First-principles data

* monoclinic hafnium oxide, Hg replacing Hf (HgHf), total magnetic moment 1 μB for q = -1 and 0 μB for q = -2: HSE06 mass-weighted displacement ΔQ between the charge states (-1/-2) 2.94 amu^½ Å, largest displacement of an atom between the charge states (-1/-2) 0.14 Å